Crystal & Space group & System & Method & Remark & Result \\
\hline
organosilicate glass (SiCOH) with CH3/Si = 1/3 (Si$_{30}$C$_{10}$O$_{55}$H$_{30}$ model) & - & reaction Si-CH3 + HBr → Si-Br + CH4 of one molecule with one Si-CH3 bond, avg. over 3 typical bond sites & r2SCAN+rVV10 & barely checked against measurements; the glass is a bond-switching model; probably about 0.2 eV too low, to judge by coupled cluster on molecules & transition state energy E$_{TS}$ (referenced to the free gas and pristine glass) 1.70 eV; activation energy E$_a$ from the lowest-energy pre-reaction state at the bond 1.80 eV \\
amorphous indium-zinc oxide (1:2 In:Zn) & - & O atom (bonded to 2 In and 2 Zn at 2.01 to 2.19 Å), undefected host, quenched structure no. 7 & r2SCAN with semicore states & such values missed their lab check; a learned potential made the glass; the sign means little, as η is near 1 & C_Q (e²qQ/h) of ¹⁷O -3.22 MHz \\
fluorinated ($\bar{1}$11) face of monoclinic-phase HfO$_2$ carrying 18.3 fluorine atoms per square nanometer & - & C atom (bonded to H and 2 C, and to Hf of the surface) of intact adsorbed MgCp2, surface concentration Γ = 0.76 nm⁻² & r2SCAN+rVV10 & the surface is metastable, as it has a lower form; partly dissociated, with a bond stretched by over 18%; a bond of the surface opens & C-H bond distance 1.09 Å; min. C-C bond distance 1.44 Å; max. C-C bond distance 1.49 Å; r(C_ads–Hf_surf) 2.30 Å; vertical position with respect to the top non-H surface atom prior to adsorption 1.3 Å \\
bond-cleaving attack of water, assisted by NH$_3$, on the Si–N bond of the SiON cluster model Si(OSiH$_3$)(NH$_2$)$_2$-NHSiH$_3$ in the aqueous phase & - & plus 3 explicit H2O, etchant conc. 1 M, proceeding associatively & ωB97M-V/SMD//B3LYP-D4 & this method missed its lab check; probably overstates the barrier, as another protonated group would leave first; ωB97M-V's Si-N barriers are far below those from measured etch rates & activation free energy at 25 °C (largest rise from the reactants or any earlier minimum) 53.6 kJ mol⁻¹; log10 of the per-bond transition state theory rate in s⁻¹ at 25 °C in 1 M etchant 3.4 \\
gas-phase dissociation BMe3(NHMe2) → BMe3 + HNMe2 & - & - & CCSD(T)//ωB97X-D3(BJ) & not checked against measurements & BDE at 0 K 0.84 eV \\
reaction ZrCp2Cl2* + Al(CH3)3* → ZrCp2Cl* + Al(CH3)3Cl* on Al-terminated D023-ZrAl3(110) & - & - & RPBE//rev-vdW-DF2 & the path may rise further; only an estimate, as no saddle converged & ΔE‡ from the separately adsorbed reactants 0.80 eV \\
otherwise clean GaP(110) & - & reaction AsH2C(CH3)3(g) + CH3* → AsHC(CH3)3* + CH4(g) (exchange with a surface group; the molecule's H atom bonds to the surface group's C atom, and the rest of the molecule stays on the surface) at a surface Ga atom, an adjacent phosphorus terminated by hydrogen, lateral cell area 1.25 nm² & r2SCAN+rVV10 & its k-points omit Γ, so the gap may be too wide & E$_{HOMO}$ − E$_{vac}$ of the slab before the reaction step -5.62 eV; vacuum-aligned lowest empty level of the slab before the surface reaction -3.71 eV; vacuum-referenced highest occupied level of the reacted slab once any volatile product has desorbed -5.27 eV \\
α-quartz SiO2(10-10) with 7.6 vicinal silanols per nm² & - & reaction O-H* + Si2Cl6 → O-Si(SiCl3)Cl2* + HCl (first ligand exchange; SiCl3 = trichlorosilyl), cell area 1.31 nm² & r2SCAN+rVV10 & - & change in outward dipole moment per cell from the pre-reaction to the post-reaction surface (any gaseous product removed) 0.19 e Å \\
amorphous Ga$_2$O$_3$ & - & O atom (bonded to 3 Ga; 2.55 Å from the defect) at interstitial H (charge -1; as H on metal; nearest metals Ga at 1.6 Å, Ga at 1.9 Å, Ga at 2.9 Å, Ga at 3.0 Å and Ga at 3.4 Å) & r2SCAN meta-GGA & not checked against measurements; a learned potential made the glass; usually not the lowest form at this charge; includes a lasting rearrangement of the glass; without the cell's charged background, about 0.2 eV higher per unit of positive charge; with the core hole its sign may differ & initial-state contribution to the O 1s binding energy shift from the average over O atoms in the defect-free film -0.22 eV; O 1s BE shift (initial state only, same atom, defective minus pristine) -0.19 eV \\
W/o-ZrO$_2$/W stack in short circuit ((001)-oriented Pca2_1 film, (110)-oriented metal) & - & 8 cation planes thick, bcc W strained to fit the film, abrupt single-domain model, polarization counted from cubic fluorite, with 1 O removed for each outermost cation at its top interface, polarized away from the top interface & RPBE on r2SCAN+rVV10 geometries & not checked against measurements; includes any change in the interface's reconstruction & energy relative to the stoichiometric interface (O$_2$ reference at 0 K, uncorrected) 3.61 eV per O removed \\
monoclinic ZrO2 & P21/c & N on O's site next to Ti on Zr's site, charge +3, at a 3-fold site of O, C1 symmetry, local vibrational mode: the only one & r2SCAN meta-GGA & - & kinetic energy distribution (KED) fraction for the N atom in the defect 0.56; fraction of the mode's kinetic energy on one O atom 1.43 Å from the defect N atom 0.26; fraction of the mode's kinetic energy on one O atom 1.45 Å from the defect N atom 0.16 \\
gaseous In(NMe3) & - & name: (trimethylamine)indium & r2SCAN-D4//ωB97X-D3(BJ) & not checked against measurements; another form is lower in this method & AEA to a weakly bound anionic complex of fragments 0.17 eV; vertical detachment energy (VDE) of the anion as a loosely bound fragment complex 0.53 eV \\
amorphous In-Ga-Zn-O (In:Ga:Zn = 5:1:6) & - & O atom (bonded to 3 In at 2.07 to 2.16 Å), undefected host, quenched structure no. 6 & LAK on r2SCAN geometries & such values missed their lab check; a learned potential made the glass & C_Q (e²qQ/h) of ¹⁷O 2.59 MHz \\
adsorbate-free (100) surface of Si$_{0.5}$Ge$_{0.5}$ with p(2×2)-ordered tilted dimers & - & C atom (in C4H10Ga; bonded to 3 H and C; one of 2 alike) of reacted GaEt3 (split into C4H10Ga (on Ge) and C2H5 (on Si)), surface concentration Γ = 0.82 nm⁻² & r2SCAN ΔSCF on r2SCAN+rVV10 geometries & not checked against measurements; one random arrangement of the alloy; other products may be lower & BE(C 1s) − BE(C 1s of C bonded to 3 H and C in gaseous GaEt3) -0.82 eV; initial-state part of the C 1s shift (relative to C bonded to 3 H and C in gaseous GaEt3) 0.86 eV; final-state C 1s core-level shift contribution relative to the C bonded to 3 H and C in free GaEt3 molecules -1.68 eV \\
MoS$_2$ multilayer of 6 layers stacked AbA/CaC/BcB/CaC/AbA/BcB from the bottom up & - & stacking listed bottom to top, anions in uppercase & r2SCAN+rVV10 & not checked against measurements & energy of the valence band top at the Gamma point measured from the vacuum level above -5.600 eV; layer-resolved VBM weight (layer 1, numbered bottom to top) 1 %; layer-resolved VBM weight (layer 2, numbered bottom to top) 6 %; layer-resolved VBM weight (layer 3, numbered bottom to top) 13 %; layer-resolved VBM weight (layer 4, numbered bottom to top) 29 %; layer-resolved VBM weight (layer 5, numbered bottom to top) 37 % \\
Si2N2O & Cmc21 & P on Si's site next to interstitial H, in its lowest form at each charge & r2SCAN meta-GGA & not checked against measurements & lowest eigenvalue of the elastic dipole tensor in charge state 0 (positive for lattice expansion) -5.5 eV; intermediate eigenvalue of the elastic dipole tensor in charge state 0 (positive for lattice expansion) -2.0 eV; maximum eigenvalue of the elastic dipole tensor P$_{ij}$ for q = 0 (positive = expansive) 3.5 eV \\
β-Si$_3$N$_4$(0001) with 6.0 NH$_2$/nm² and 6.0 NH/nm² & - & band of the rock of NH2 bonded to Hf and Si (mixed with the Si-N stretch of NH2 bonded to Hf and Si; one mode per cell) at the reacting site before the step N-HfCl2(NH2)* + NH3 → N-HfCl(NH2)2* + HCl (earlier: HfCl4 binds at N-H and loses Cl as HCl, then NH3 replaces the grafted group's Cl with NH2, releasing HCl), 1.5 nm² surface cell & r2SCAN+rVV10 & - & portion of the band attributable to the stated motion 32 % \\
amorphous In-Ga oxide (In:Ga = 3:1) & - & Ga atom (bonded to 6 O; 2.43 Å from the defect) at interstitial H (charge +1; as a hydroxyl; nearest metals Ga at 2.4 Å, In at 2.6 Å, In at 2.7 Å, In at 2.8 Å and In at 3.1 Å) & HSE06 on r2SCAN geometries & such values missed their lab check; a learned potential made the glass & C_Q (e²qQ/h) of ⁷¹Ga 13.3 MHz \\
the aqueous cleavage of the Ta-O bond of TaO(OH)2-OTaO(OH)2 (a cluster model of Ta2O5) by H2O2 (keeping its O-O bond) & - & 3 further explicit waters, etchant at 1 mol/L, a path on which the metal first binds the new group & ωB97M-V/C-PCM//B3LYP-D4 & this method missed its lab check; the change with temperature is unreliable; the metal has fewer neighbors than in many solids, so may react far more easily than its film; the metal may hold too few waters; ωB97M-V's barriers on metals are below measured ones; forms with a further bridge, which can be much lower, were left out & log10 of the per-bond transition state theory rate in s⁻¹ at 80 °C in 1 M etchant -1.8 \\
the reaction SiH3N(CH3)2* → N(CH3)2* + SiH3* on Ni-terminated δ-Ni2Si(100) (axes b < a < c) precovered with 2.9 PF3 per nm² & - & 1.05 nm² cell & harmonic transition-state theory on rev-vdW-DF2 & this method missed its lab check on clean surfaces' barriers; may be too fast, as any rise to the separated fragments isn't counted & log10 of the reactive sticking coefficient at 300 °C, neglecting site blocking by the layer 0.0 \\
cubic diamond (C) & - & B–H defect pair ($\mathrm{B_{C}}$–$\mathrm{H_{i}}$), net magnetization 1 μB (q = -1), 0 μB (q = -2) & DD-r2SCAN & the pair isn't bound at some charges; such values missed their lab check & emission FWHM at 0 K for hole capture in charge state -2 0.29 eV \\
bare Ge(100) slab with p(2×2) dimer buckling & - & Ru atom (bonded to 7 C, and to 3 Ge of the surface) of intact adsorbed Ru(EtCp)2, surface concentration Γ = 0.78 nm⁻² & r2SCAN ΔSCF on r2SCAN+rVV10 geometries & not checked against measurements; partly dissociated, with a bond stretched by over 18%; less sure for a transition metal in a compound & core-level Ru 3d5/2 binding-energy shift (relative to Ru bonded to 10 C in gaseous Ru(EtCp)2) -0.23 eV; initial-state part of the Ru 3d5/2 shift (relative to Ru bonded to 10 C in gaseous Ru(EtCp)2) 2.22 eV; final-state (screening) part of the Ru 3d5/2 shift (relative to Ru bonded to 10 C in gaseous Ru(EtCp)2) -2.45 eV \\
elementary step CH$_3$C(CH$_2$)(CH$_3$)NH$_2$* + * → CH$_3$C(CH)(CH$_3$)NH$_2$* + H* on Co(0001) & - & - & harmonic transition-state theory on rev-vdW-DF2 & this method missed its lab check on barriers & decadic logarithm of the forward rate coefficient in s⁻¹ at 200 °C 10.2; decadic logarithm of the forward rate coefficient in s⁻¹ at 300 °C 10.7; decadic logarithm of the forward rate coefficient in s⁻¹ at 400 °C 11.1; log₁₀(k_−1/s⁻¹), reverse step, per site with θ = 1 for each reacting adsorbate, T = 300 °C 7.4 \\
wurtzite GaN & - & Fe–vacancy defect pair (FeGa–VN), net magnetization 4 μB (q = 0), 3 μB (q = -1) & DD-r2SCAN & such values missed their lab check & Franck-Condon photoionization energy for electron release from charge -1 1.72 eV; vertical transition energy for radiative hole capture, initial charge state -1 1.97 eV \\
SiH2CH3 adsorbed on Co/Si-terminated CoSi(100) precovered with 20.5 Co per nm² & - & 1.17 nm² cell & RPBE//rev-vdW-DF2 & the same calculation in rev-vdW-DF2 missed its lab check on clean surfaces; an adsorbed state may be short-lived & formation energy referenced to gas-phase CH$_4$, SiH$_4$ and H$_2$ -1.09 eV; adsorption energy penalty vs. the clean surface (positive = weaker binding) -0.85 eV \\
single Si adatom on a clean WC(0001) slab terminated by W & - & - & r2SCAN+rVV10 & - & shortest distance to an W atom at the most stable adsorption site 2.44 Å; height h at the preferred adsorption site, above the top atom of the clean surface 1.92 Å; Bader charge in the ground-state adsorption site -0.27 e; absolute value of the Hirshfeld-projected spin moment on the adatom, most stable site 0.00 μ_B \\
K at an Ta site in a-Ir$_{45}$Ta$_{55}$ & - & averaged over the different sites & r2SCAN meta-GGA & a learned potential made the glass & QTAIM charge of K 0.53 e; volume assigned to potassium by Bader partitioning of the charge density 13.8 Å^3; local moment on the K atom 0 μ_B; nearest-neighbour distance from K 2.75 Å \\
amorphous indium-zinc oxide (1:3 In:Zn) & - & O vacancy (charge +2) & r2SCAN meta-GGA & not checked against measurements; a learned potential made the glass; with the core hole its sign may differ; some sites include a lasting rearrangement of the glass & 1σ spread of the initial-state O 1s core-level shift over 34 defect sites, each averaged over all O within 4 Å of the defect, referenced to the same atoms without the defect 0.10 eV \\
OH⁻-induced rupture of the Si–F bond of Si(OH)$_3$-F in aqueous media & - & plus 4 explicit H2O, etchant conc. 1 M, proceeding associatively & ωB97M-V/C-PCM//B3LYP-D4 & this method missed its lab check & activation free energy at 25 °C (largest rise from the reactants or any earlier minimum) 40.6 kJ mol⁻¹; log10 of the per-bond transition state theory rate in s⁻¹ at 25 °C in 1 M etchant 5.7 \\
Mo(C$_6$H$_6$)$_2$ on NH/Mo(321) at a precoverage of 10.8 NH/nm² & - & supercell area of 1.67 nm² & r2SCAN+rVV10//rev-vdW-DF2 & the same calculation in rev-vdW-DF2 missed its lab check on clean surfaces; an adsorbed state may be short-lived; it may split as it lands; an adsorbate's ring lies on the surface, and has nearly left its metal; it binds differently on the clean surface & adsorption energy penalty vs. the clean surface (positive = weaker binding) 5.13 eV \\
amorphous In-Ga-Zn oxide (In:Ga:Zn = 4:1:1) & - & O atom (of a hydroxyl; neighbours Zn at 2.06 Å (which has 4 O), Zn at 2.15 Å (4 O), In at 2.25 Å (6 O); H at 0.973 Å; 0.97 Å from the defect) at interstitial H (charge +1; as a hydroxyl; nearest metals Zn at 2.4 Å, Zn at 2.5 Å, In at 2.6 Å, Ga at 2.6 Å and Ga at 2.8 Å) & HSE06 on r2SCAN geometries & such values missed their lab check; a learned potential made the glass & C_Q (e²qQ/h) of ¹⁷O -5.62 MHz; quadrupolar asymmetry 0.08 \\
amorphous Ga-Zn oxide (Ga:Zn = 1:1) & - & O atom (bonded to 2 Ga and 1 Zn; to 2 Ga and 2 Zn without the defect; 3.69 Å from the defect) at an O vacancy (charge +2; the missing O was bonded to 2 Ga and 1 Zn; nearest metals Zn at 2.1 Å, Ga at 2.1 Å, Ga at 2.5 Å, Ga at 3.1 Å and Ga at 3.7 Å) & HSE06 on r2SCAN geometries & such values missed their lab check; a learned potential made the glass; includes a lasting rearrangement of the glass; the sign means little, as η is near 1 & C_Q (e²qQ/h) of ¹⁷O 5.24 MHz \\